{"compound": "Rb2CuF5", "space_group": "P4/mmm", "method": "r²SCAN", "theoretical lowest direct bandgap [eV]": 1.36}
{"compound": "Na3SmSc2Te6", "space_group": "C2/m", "method": "HSE06", "remark": "4f levels left out", "theoretical lowest direct bandgap [eV]": 2.25, "theoretical band gap including spin-orbit coupling [eV]": 1.22, "theoretical direct band gap with SOC [eV]": 1.96}
{"compound": "C5H12ClNO", "space_group": "P21/c", "method": "HSE06", "theoretical lowest direct bandgap [eV]": 5.93, "theoretical band gap including spin-orbit coupling [eV]": 5.93}
{"compound": "C23H45N3O3", "space_group": "P1", "method": "HSE06", "theoretical lowest direct bandgap [eV]": 6.53, "theoretical band gap including spin-orbit coupling [eV]": 6.39}
{"compound": "Al2O3", "space_group": "C2/m", "method": "GW (G0W0@r2SCAN)", "theoretical lowest direct bandgap [eV]": 8.19, "Z_VBM": 0.81, "quasiparticle weight at the conduction band minimum": 0.87, "observed": "Al2O3 (α, R-3c): band gap = 8.8 eV (300 K)"}
{"compound": "C16H14F6N4O6S2Te2", "space_group": "P-1", "method": "r2SCAN+rVV10", "theoretical lowest direct bandgap [eV]": 1.57, "theoretical band gap including spin-orbit coupling [eV]": 1.47}
{"compound": "Sr2FeAs2O6", "space_group": "C2/m", "method": "HSE06", "theoretical lowest direct bandgap [eV]": 3.29}
{"compound": "KAuZrTe3", "space_group": "P21/m", "method": "HSE06", "theoretical lowest direct bandgap [eV]": 0.53, "theoretical band gap including spin-orbit coupling [eV]": 0.29, "theoretical direct band gap with SOC [eV]": 0.44}